At the DFT (PBEsol) level, substitutional bismuth on the sulfur site (site 2 of 2) in lanthanum sulfide in C2/m, #12 (5.56% Bi doping) shows a net spin moment of the cell of 1 μB and a largest spin moment on one atom of 0.465 μB.